| Compound | Space group | Functional | B0 [GPa] | experiment |
|---|---|---|---|---|
| AlYO3 | No. 74 | SevenNet-0 (machine-learned potential) | 182 | AlYO3 (Pnma): bulk modulus 200.4 GPa |